DFT results

Crystal; Case; Functional; ⟨Ta–N⟩ [angstrom]; ⟨Ta–C⟩ [angstrom]; min. intermol. C-H dist. [angstrom]; Intermolecular d_min(H···H) [angstrom]; Intermolecular d_min(C···C) [angstrom]
solid Ta(iPr-guan)(C5Me5)(NtBu); 4 formula units per primitive cell of the P21/c molecular crystal; rev-vdW-DF2; 2.061; 2.468; 2.59; 2.14; 3.36